{"formula": "non-crystalline In-Ga oxide of metal composition In:Ga = 3:1", "case": "non-defective cell, melt-quench realization 3", "xc": "LAK ΔSCF on r2SCAN geometries", "remark": "such values missed their lab check; a learned potential made the glass", "change in the mean binding-energy difference O 1s less In 3d (relative to crystalline In2O3) [eV]": -0.09, "change in the mean binding-energy difference O 1s less Ga 2p (relative to crystalline β-Ga2O3) [eV]": -0.33}
{"formula": "W single atom + V_Se(top) in free-standing 1T-PtSe2 monolayer", "xc": "HSE06+rVV10 on r2SCAN+rVV10 geometries", "remark": "not checked against measurements; may not be converged; assumes that the spin changes freely; a lower state that displaces an atom of the sheet isn't counted", "barrier to pass through the sheet from its deepest site [eV]": 3.34}
{"formula": "nitrogen impurity at a Σ13 (431)/[-111] symmetric tilt grain boundary in face-centered cubic copper", "case": "interstitial site, solute coverage 3.07 atoms/nm²", "xc": "r2SCAN + Landauer transport", "remark": "this method missed its lab check on pure metals' clean boundaries; the solute changed the boundary's structure; may not be converged", "specific resistance added to the clean boundary's [fΩ m²]": 0.437, "specific resistance [fΩ m²]": 0.579, "mean electron reflection probability [%]": 40.1, "Landauer conductance per area [×10¹⁵ S/m²]": 0.6926}
{"formula": "bare W(110) surface", "case": "reaction HfCp(NMe2)3 → C11H22HfN3* + H* (by C-H scission; HfCp(NMe2)3 = (cyclopentadienyl)tris(dimethylamido)hafnium) at a full inhibitor layer of diethyl sulfide (bound by Et2S → C2H5S* + C2H5*; 2.7 per nm²), less one molecule per cell,, slab cell with a surface area of 1.48 nm²", "xc": "r2SCAN+rVV10", "remark": "an unconfirmed saddle; the inhibitors move aside, over an unknown barrier", "Bader charge of the reacting C atom at the transition state [e]": -0.60, "Bader charge of the reacting H atom at the transition state [e]": -0.17}
{"formula": "the gas-phase dissociative electron attachment e⁻ + MoO → Mo⁻ + O", "xc": "PBE0-D3(BJ)//ωB97X-D3(BJ)", "remark": "not checked against measurements", "thermochemical threshold energy at 0 K [eV]": 4.70}
{"formula": "α-cristobalite SiO2(101) with 4.9 single silanols per nm²", "case": "etch step (*O)3SiCl + HF(g) + H2O(g) → (*O)2SiClF + *OH + H2O(g) (HF breaking the Si-O back bond, with H2O as the proton's relay), 1.63 nm² cell", "xc": "r2SCAN+rVV10", "remark": "this method missed its lab check on barriers; a higher saddle may lie on the way; a lower path may exist", "activation barrier (from the adsorbed state) [eV]": 1.54, "transition-state energy (relative to the separated reactants) [eV]": 0.13, "reverse barrier (from the adsorbed products) [eV]": 0.48}
{"formula": "a-TiO2 (4.1 OH/nm²)", "case": "reaction BuPO3H2 → O2P(OH)Bu* + H* (by O-H scission; BuPO3H2 = butylphosphonic acid), in-plane cell area 1.46 nm², pressure of the gas 10 Pa", "xc": "transition-state theory on HSE06-D3(BJ)//r2SCAN+rVV10", "remark": "r2SCAN+rVV10 missed its lab check on sticking probabilities; one patch of a glass that a learned potential made", "log10 of the rate constant of the reaction from the adsorbed state in s⁻¹ (250 °C)": 9.8}
{"formula": "an isolated pair of neutral Cu and Rh atoms", "case": "lowest electronic state found, positive if the Rh end is positive", "xc": "scalar-relativistic r2SCAN", "dipole moment (0.7 Å apart) [D]": 4.11, "dipole moment (0.8 Å apart) [D]": 4.15, "dipole moment (0.9 Å apart) [D]": 3.96, "dipole moment (1 Å apart) [D]": 3.60, "dipole moment (1.1 Å apart) [D]": 3.14, "dipole moment (1.2 Å apart) [D]": 2.70}